Calculated properties

Eu₂O₂Br (P3̄m1) | r²SCAN | crystal density 6.85 g cm⁻³ | energy above the convex hull of competing phases -101 meV atom⁻¹ | cohesive energy Ec 5.33 eV per atom | N(EF) 1.73 per eV per atom
CrAlSi (P3₂12), nonmagnetic calculation | r²SCAN | crystal density 4.72 g cm⁻³ | cohesive energy Ec 4.05 eV per atom | N(EF) 0.78 per eV per atom